First-principles data

## gas-phase reaction GeCl4 + HF → GeFCl3 + HCl
CCSD(T)//PBE0-D3(BJ) results
remark: not checked against measurements; the barrier from the reactants' complex may be much higher
one-step enthalpic barrier at 298 K, measured from the isolated reactants: 127.7 kJ mol⁻¹

## the gas-phase ligand exchange WF6 + Al(C2H5)3 → W(C2H5)F5 + Al(C2H5)2F
r2SCAN-D4//ωB97X-D3(BJ) results
remark: not checked against measurements
enthalpy of activation at 298 K (singlet pathway, from separated reactants): 4.8 kJ mol⁻¹

## gas-phase reaction of RhH(CO)3 with H2O giving the oxidative-addition product RhH2(OH)(CO)3
r2SCAN-D4//ωB97X-D3(BJ) results
remark: the same calculation in ωB97M-V missed its lab check on activation energies
enthalpy of activation at 298 K (singlet pathway, from separated reactants): 133.0 kJ mol⁻¹

## the gas-phase reaction NH3 + cyclo[OSiH2OSiH2] → NH2SiH2OSiH2OH, second reactant: a molecular model of a siloxane ring of two Si; surface modeled: silica
ωB97M-V//ωB97X-D3(BJ) results
remark: not checked against measurements
enthalpy of activation at 298 K (singlet pathway, from separated reactants): 38.1 kJ mol⁻¹

## gas-phase reaction CH3CHNH → CH3CN + H2
r2SCAN-D4//PBE0-D3(BJ) results
remark: the same calculation in ωB97M-V missed its lab check on main-group barriers
ΔH‡(298 K), single step: 366.2 kJ mol⁻¹

## gas-phase reaction CoCl2 + SiH4 → CoHCl + SiH3Cl
ωB97M-V//PBE0-D3(BJ) results
remark: not checked against measurements; oxidative addition wasn't searched
one-step enthalpic barrier at 298 K, measured from the isolated reactants: 75.0 kJ mol⁻¹
one-step Gibbs free energy barrier at 298 K and 1 bar relative to the separated reactants: 108 kJ mol⁻¹
one-step Gibbs free energy barrier at 500 K and 1 bar relative to the separated reactants: 133 kJ mol⁻¹
one-step Gibbs free energy barrier at 700 K and 1 bar relative to the separated reactants: 157 kJ mol⁻¹

## gas-phase reaction of RhH(CO)3 with HCl giving the oxidative-addition product RhH2Cl(CO)3
PW6B95-D3(BJ)//ωB97X-D3(BJ) results
remark: the same calculation in ωB97M-V missed its lab check on activation energies
enthalpy of activation at 298 K (singlet pathway, from separated reactants): 53.6 kJ mol⁻¹

## gas-phase reaction AlEt2Cl + H2O → AlEt2(OH) + HCl
r2SCAN-D4//ωB97M-V results
remark: not checked against measurements; the saddle lies below the separated products; the reactants first form a complex; the barrier from the reactants' complex may be much higher
one-step enthalpic barrier at 298 K, measured from the isolated reactants: -10.5 kJ mol⁻¹

## gas-phase reaction CrCp2 + HF → CrCpF + CpH
CCSD(T)//PBE0-D3(BJ) results
remark: not checked against measurements; a ground state's spin is unsure; the program warned about an electronic state; the products need a change of spin; the barrier from the reactants' complex may be much higher
one-step enthalpic barrier at 298 K, measured from the isolated reactants: 60.7 kJ mol⁻¹

## gas-phase reaction Fe(Me-amd)3 + H2O → Fe(OH)(Me-amd)2 + HMe-amd, Me-amd: N,N'-dimethylacetamidinato
r2SCAN-D4//PBE0-D3(BJ) results
remark: not checked against measurements; the saddle lies below the separated products; a ground state's spin is unsure; the barrier from the reactants' complex may be much higher
one-step enthalpic barrier at 298 K, measured from the isolated reactants: -2.7 kJ mol⁻¹

## gas-phase reaction Al(C2H5)3 + CH3OH → Al(C2H5)2(CH3O) + C2H6
PW6B95-D3(BJ)//ωB97X-D3(BJ) results
remark: the same calculation in ωB97M-V missed its lab check on activation energies
enthalpy of activation at 298 K (singlet pathway, from separated reactants): -23.5 kJ mol⁻¹

## reaction MoO2F2(g) + SiHCl3(g) → MoO2(SiCl3)F(g) + HF(g)
PW6B95-D3(BJ)//ωB97X-D3(BJ) results
remark: not checked against measurements
enthalpy of activation at 298 K (singlet pathway, from separated reactants): 178.4 kJ mol⁻¹

## gas-phase reaction Ru(MeCp)(dmpd) + NH3 → Ru(MeCp)(NH2) + Hdmpd, dmpd: 2,4-dimethylpentadienyl
CCSD(T)//PBE0-D3(BJ) results
remark: not checked against measurements; the saddle lies below the separated products; the barrier from the reactants' complex may be much higher
one-step enthalpic barrier at 298 K, measured from the isolated reactants: 103.2 kJ mol⁻¹

## gas-phase reaction V(NEtMe)4 + NH3 → V(NH2)(NEtMe)3 + HNEtMe
r2SCAN-D4//PBE0-D3(BJ) results
remark: not checked against measurements; the barrier from the reactants' complex may be much higher
one-step enthalpic barrier at 298 K, measured from the isolated reactants: 55.3 kJ mol⁻¹

## the gas-phase reaction Ti(NMe2)3(OiPr) → Ti(NMe2)3(OH) + propene
r2SCAN-D4//PBE0-D3(BJ) results
remark: not checked against measurements
one-step activation enthalpy at 298 K: 241.6 kJ mol⁻¹

## gas-phase reaction MoCp2 + SiH3OH → MoH(OSiH3)Cp2, second reactant: a molecular model of a lone silanol, in its smallest model; surface modeled: silica
PW6B95-D3(BJ)//ωB97X-D3(BJ) results
remark: not checked against measurements
enthalpy of activation at 298 K (singlet pathway, from separated reactants): 22.4 kJ mol⁻¹

## the gas-phase reaction SiI3OH → SiI2O + HI
PBE0-D3(BJ) results
remark: the same calculation in ωB97M-V missed its lab check on main-group barriers; the saddle lies below the separated products
ΔH‡(298 K), single step: 225.9 kJ mol⁻¹
Eyring activation entropy at 298 K and 1 bar (single step): -1 J/(mol K)

## gas-phase reaction TiCl3(NEt2) → TiCl3(NHEt) + C2H4
ωB97M(2)//PBE0-D3(BJ) results
remark: not checked against measurements
one-step activation enthalpy at 298 K: 288.2 kJ mol⁻¹

## gas-phase reaction AsMe3 + HF → AsMe2F + CH4
r2SCAN-D4//PBE0-D3(BJ) results
remark: not checked against measurements; the barrier from the reactants' complex may be much higher
one-step enthalpic barrier at 298 K, measured from the isolated reactants: 175.6 kJ mol⁻¹

## the gas-phase reaction TiCl3(NHiPr) → TiHCl3 + HN=CMe2
ωB97M(2)//PBE0-D3(BJ) results
remark: not checked against measurements; the saddle lies below the separated products
one-step activation enthalpy at 298 K: 177.8 kJ mol⁻¹

## the gas-phase reaction Al(CH3CH(CH3)O)(N(CH3)2)2 → Al(CH3CH(CH2)O)(N(CH3)2) + HN(CH3)2
CCSD(T)//PBE0-D3(BJ) results
remark: the same calculation in ωB97M-V missed its lab check on main-group barriers; the saddle lies below the separated products
ΔH‡(298 K), single step: 165.6 kJ mol⁻¹

## the gas-phase reaction FeCp2 + HF → FeCpF + CpH
ωB97M-V//PBE0-D3(BJ) results
remark: not checked against measurements; unsure, as CCSD(T) disagrees; spin-contaminated; the products need a change of spin; the barrier from the reactants' complex may be much higher
one-step enthalpic barrier at 298 K, measured from the isolated reactants: 160.5 kJ mol⁻¹
one-step Gibbs free energy barrier at 298 K and 1 bar relative to the separated reactants: 189 kJ mol⁻¹
one-step Gibbs free energy barrier at 500 K and 1 bar relative to the separated reactants: 210 kJ mol⁻¹
one-step Gibbs free energy barrier at 700 K and 1 bar relative to the separated reactants: 232 kJ mol⁻¹

## the gas-phase addition WO2Cl2 + N2H4 → WO(NH2NH)(OH)Cl2
PBE0-D3(BJ)//ωB97X-D3(BJ) results
remark: not checked against measurements
enthalpy of activation at 298 K (singlet pathway, from separated reactants): 27.7 kJ mol⁻¹

## the gas-phase reaction NH3 + cyclo[CH2SiH2CH2SiH2] → CH3SiH2CH2SiH2NH2, second reactant: a molecular model of a carbosilane ring of two Si; surface modeled: a low-k organosilicate
PBE0-D3(BJ)//ωB97X-D3(BJ) results
remark: not checked against measurements
enthalpy of activation at 298 K (singlet pathway, from separated reactants): 121.7 kJ mol⁻¹

## reaction SnCl4(g) + SiH4(g) → Sn(SiH3)Cl3(g) + HCl(g)
r2SCAN-D4//ωB97X-D3(BJ) results
remark: not checked against measurements
enthalpy of activation at 298 K (singlet pathway, from separated reactants): 172.3 kJ mol⁻¹

## ligand-exchange reaction Si(CH3)3(N(CH3)2) + AlH3 → SiH(CH3)2(N(CH3)2) + AlH2(CH3) in the gas phase
r2SCAN-D4//ωB97X-D3(BJ) results
remark: not checked against measurements
enthalpy of activation at 298 K (singlet pathway, from separated reactants): 55.2 kJ mol⁻¹

## reaction MoCl4(g) + SiH2Cl2(g) → Mo(SiHCl2)Cl3(g) + HCl(g)
PBE0-D3(BJ)//ωB97X-D3(BJ) (ωB97X-V for some structures) results
remark: not checked against measurements
ΔH‡(298 K) relative to separated reactants on the triplet surface: 121.7 kJ mol⁻¹

## gas-phase reaction ZrEt4 + NH3 → ZrEt3(NH2) + C2H6
PBE0-D3(BJ) results
remark: not checked against measurements; the barrier from the reactants' complex may be much higher
one-step enthalpic barrier at 298 K, measured from the isolated reactants: 10.1 kJ mol⁻¹
S(TS) − ΣS(separated reactants) at 298 K and 1 bar, one step: -185 J/(mol K)

## gas-phase reaction Nb(OtBu)5 → Nb(OH)(OtBu)4 + Me2C=CH2
ωB97M-V results
remark: not checked against measurements
one-step activation enthalpy at 298 K: 197.3 kJ mol⁻¹
one-step free-energy barrier, ΔG‡, at T = 298 K and p = 1 bar: 194 kJ mol⁻¹
one-step free-energy barrier, ΔG‡, at T = 500 K and p = 1 bar: 191 kJ mol⁻¹
one-step free-energy barrier, ΔG‡, at T = 700 K and p = 1 bar: 189 kJ mol⁻¹
entropy change from reactants to transition state at 298 K and 1 bar, one step: 12 J/(mol K)

## abstraction reaction SiH3N(CH3)2 + NH2 → SiH2N(CH3)2 + NH3 in the gas phase
r2SCAN-D4//ωB97X-D3(BJ) results
remark: the same calculation in ωB97M-V missed its lab check on activation energies
ΔH‡ (298 K, doublet path, vs. separated reactants): -7.3 kJ mol⁻¹

## gas-phase reaction Si(CH3)2(N(CH3)2)2 + Si(OH)(OSiH3)3 → Si(OH)(CH3)2(N(CH3)2) + Si(OSiH3)3(N(CH3)2), second reactant: a molecular model of a lone silanol; surface modeled: silica
ωB97M-V//ωB97X-D3(BJ) results
remark: not checked against measurements
enthalpy of activation at 298 K (singlet pathway, from separated reactants): 63.7 kJ mol⁻¹

## the gas-phase reaction GeMe3(iPr) → GeHMe3 + propene
ωB97M-V//PBE0-D3(BJ) results
remark: not checked against measurements
one-step activation enthalpy at 298 K: 395.6 kJ mol⁻¹
one-step free-energy barrier, ΔG‡, at T = 298 K and p = 1 bar: 395 kJ mol⁻¹
one-step free-energy barrier, ΔG‡, at T = 500 K and p = 1 bar: 395 kJ mol⁻¹
one-step free-energy barrier, ΔG‡, at T = 700 K and p = 1 bar: 395 kJ mol⁻¹